Simulation summary

sudovikovite (platinum diselenide), neutral H interstitial, biaxial ε∥ = +1.5% on (0001), 27 atoms/cell; PBE+D3(BJ); near-Fermi-level density of states (DOS, window half-width ≈ 0.4 eV): 0.278 states/eV per atom